Compound; Symmetry; System; Functional; Remark; Result
rhombohedral GeSe; R3m; -; r2SCAN+rVV10; -; conduction-band effective mass 0.39 m₀
ScGaAl6N8; F-43m; -; revPBE; doubtful: it includes the strain energy of another functional's geometry; excess enthalpy over a mechanical mixture of P-43m GaAl3N4 and P-43m ScAl3N4 2.653 meV/atom
Sb3GaSe2Te4; Cm; nanosheet, 2 monolayers; PBE+D3(BJ); -; "average distance from each atom to its closest neighbor 2.855 Å; z_max − z_min of the atomic positions 16.65 Å; average layer spacing d_avg 9.720 Å"
TaMnAl10; P312; neutral V_Al defect (site 2 of 5), periodic cell with 36 atoms; PBE; -; "electronic density of states near the Fermi level (within about 0.4 eV) 0.405 states/eV per atom; spin polarization near the Fermi level -15.61 %; total spin moment per cell 2.068 Bohr magnetons; highest spin magnetic moment among all atomic sites 1.304 Bohr magnetons"